{"formula": "low-density amorphous InGaZnO4 (4.75 g/cm³)", "case": "O atom (bonded to 1 In, 1 Ga and 1 Zn; 3.56 Å from the defect) at interstitial H (charge -1; as H on metal; nearest metals Ga at 1.6 Å, In at 2.6 Å, Zn at 2.7 Å, In at 3.4 Å and Ga at 3.6 Å)", "xc": "r2SCAN", "remark": "such values missed their lab check; a learned potential made the glass; usually not the lowest form at this charge", "quadrupole coupling C_Q of ¹⁷O [MHz]": 6.18, "field-gradient asymmetry η": 0.36}